| Formula | Symmetry | Case | Method | Remark | Result |
|---|---|---|---|---|---|
| tetragonal yttrium dicarbide | #139 | O incorporated on the C sublattice, 1 in 16 | r2SCAN+rVV10 | - | D(E) averaged from about 0.4 eV below to about 0.4 eV above EF 0.249 states/eV per atom |
| Cu12AlLi3 | #229 | - | r2SCAN meta-GGA | - | formation enthalpy -0.1 eV/atom |
| cadmium germanium phosphide chalcopyrite | - | Ti incorporated on the Cd sublattice, 1 in 8 | r2SCAN meta-GGA | - | net spin magnetic moment per cell 2 μB; maximum site-projected spin moment 1.257 μB |
| GaAgV4C2 | #187 | (11-20) slab, 7.2 Å film | HSE06 hybrid DFT | doubtful: it includes the strain energy of another functional's geometry | γ_surf 2.7 J/m2 |
| In4AlN2As3 | R3m | - | DFT (PBEsol) | - | K0 75 GPa |
| MoWS2Se2 | #26 | two-dimensional structure, 2 layers | HSE06+D3(BJ) | - | VBM depth below vacuum 5.6 eV |
| SnTi4C2P | #187 | (11-20) slab, 7.9 Å film | r2SCAN meta-GGA | - | mean NN distance 2.210 Å; film thickness (nucleus to nucleus) 7.038 Å; shortest interatomic contact 1.998 Å |
| TiWHf2O8 | #35 | (010) slab, 10.1 Å film | HSE06 hybrid DFT | doubtful | calculated band gap Eg 0.2 eV |
| NaCl-type gadolinium bismuthide | - | (001) slab, 12.6 Å film | HSE06 hybrid DFT | - | maximum site-projected spin moment 6.910 μB |
| diamond-cubic Ge | Fd-3m | S substituting for Ge, 1 in 54 | DFT-LDA | doubtful: it includes the strain energy of another functional's geometry | substitution energy E_sub 0.8 eV |
| Zr4HfN4 | #87 | Bi incorporated on the Hf sublattice, 1 in 4 | HSE06 hybrid DFT | doubtful: it includes the strain energy of another functional's geometry | substitution energy E_sub 5.0 eV |
| MoIr3 | P63/mmc | Cr substituting for Ir, 1 in 18 | r2SCAN meta-GGA | - | D(E) averaged from about 0.4 eV below to about 0.4 eV above EF 0.548 states/eV per atom |
| WRuCu2Al6 | Amm2 | (010) surface, 6.4 Å film | SOGGA | doubtful: it includes the strain energy of another functional's geometry | γ_surf 1.7 J/m2 |
| Au3PdLu | #8 | - | DFT (PBEsol) | - | formation enthalpy -0.6 eV/atom |
| Al8C2S7O | #8 | - | HSE06 hybrid DFT | - | formation enthalpy -1.0 eV/atom |
| V3Ru | Fm-3m | (110) surface, 4.2 Å film | DFT (PBEsol) | doubtful | D(E) averaged from about 0.2 eV below to about 0.2 eV above EF 1.026 states/eV per atom |
| B19 TiAu | Pmma | (100) surface, 13.8 Å film | r2SCAN meta-GGA | - | magnetic moment per atom 0.7 Bohr magnetons per atom |
| CuAu5Ca6 | #65 | neutral vacant Au site (site 3 of 3), 36-atom cell, from the pure elements | WC | doubtful: it includes the strain energy of another functional's geometry | E_f 1.5 eV |
| Ti2Pt9Ge | P4/mmm | Au substituting for Pt (site 1 of 4), 1 in 18 | r2SCAN+rVV10 | - | substitution energy E_sub 0.9 eV |
| Zr5Sn3Si | P63/mcm | Ga substituting for Si, 1 in 4 | DFT (PBEsol) | - | D(E) averaged from about 0.4 eV below to about 0.4 eV above EF 0.606 states/eV per atom |
| SnV2Ti | #131 | - | OFR2 | - | D(E) averaged from about 0.4 eV below to about 0.4 eV above EF 1.408 states/eV per atom |
| PtRh2Mg5 | #55 | Ni incorporated on the Pt sublattice, 1 in 4 | DFT (PBEsol) | - | substitution energy E_sub 1.6 eV |
| ordered Mg0.5Zn0.5O | #10 | neutral interstitial F atom, 32-atom cell | r2SCAN+D4 | - | calculated HOMO-LUMO gap 0.000 eV |
| NbZr3C2N2 | #166 | (11-20) slab, 4.8 Å film | HSE12 | - | WF 3.0 eV |